Simulation summary

## amorphous InGaZnO4 (cooled at 270 K/ps), In atom (bonded to 6 O at 2.06 to 2.56 Å), defect-free, quenched sample 3
HSE06 on r2SCAN geometries results
remark: such values missed their lab check, which had only other elements; a learned potential made the glass
¹¹⁵In C_Q: 44 MHz